Calculated properties

formula  symmetry  method  remark  enthalpy of mixing ΔH_mix from the Fm3̄m end members Cs₂LaRuO₆ and Na₂LaRuO₆ [meV/atom]
ordered Cs₀.₅Na₁.₅LaRuO₆  P4̄m2, tetragonal  N12  doubtful: the cell and its end members may not have kept one structure  1.032